Computed values

With rigid-ion Morse (force field), we obtain for SnSi<sub>2</sub>GeO<sub>8</sub> in Pmmm an average volume per atom of 9.5 Å^3/atom.
With PBEsol, we obtain for a neutral Li interstitial in BaPbO3 in Imma (30-atom cell, from the pure elements) an E<sub>f</sub> of -1.44 eV.
With PBE+D3, we obtain for a sheet of BiSbSeTe2 in R3m (2 layers) (remark: doubtful) an ionization potential (IP) of 4.92 eV.
With PBE, we obtain for tin triphosphide (SnP<sub>3</sub>) in R-3m an a of 7.460 angstrom and a lattice parameter c of 10.77 angstrom. As measured, it has a = 7.366 Å (XRD).
Calculations on the (001) surface of CoSbS in P213 (11.7 Å film) with PBE yield a CBM depth below vacuum of 4.54 eV.
With HSEsol, we obtain for NaLiTaNbO6 in R3 a calculated E<sub>gap</sub> of 4.61 eV.
Calculations on the (11-20) surface plane of In<sub>5</sub>PAs<sub>2</sub>Sb<sub>2</sub> in R3m (film thickness 8.9 Å) with LDA (remark: doubtful: it includes the strain energy of another functional's geometry) yield a γ<sub>surf</sub> of 0.53 J/m2.
Calculations on Cu<sub>3</sub>Co<sub>4</sub> in P3m1 with MACE-MPA-0 (machine-learned potential) yield an E<sub>f</sub> of 0.07 eV/atom.
With r2SCAN, we obtain for the (010) surface of Sc2TiSiO7 in Cm (13.0 Å film) an ionization potential (IP) of 6.50 eV.
Calculations on a neutral tantalum vacancy defect (VTa) (site 1 of 3) in Ta<sub>2</sub>HfC<sub>3</sub> in P-3m1 (calculated in a cell of 48 atoms) with PBEsol yield an average outward breathing displacement of the defect's nearest neighbours of 0.053 angstrom and a largest host-atom relaxation distance of 0.077 angstrom.
With PBE, we obtain for the (010) surface plane of AlCuPt in Ima2 (film thickness 6.5 Å) a density of states N(E) averaged over approximately E<sub>F</sub> ± 0.2 eV of 0.414 states/eV per atom.
Calculations on a (100) film of HfTiSi2 (about 7 Å thick (on the ordered crystal's own axes), with Zr for the outermost Ti) with revPBE yield an ionization potential (IP) of 3.09 eV.